Simulation summary

Sc2Pd2Pb [P4/mbm, #127] (-1.5% biaxial strain in the (110) plane) was studied in HSE, where its V/N equals 19 A^3/atom. Within OFR2, ThCu2Sb2 [P-3m1, #164] (+1.5% biaxial strain in the (0001) plane) is found to have a V/N of 23 A^3/atom.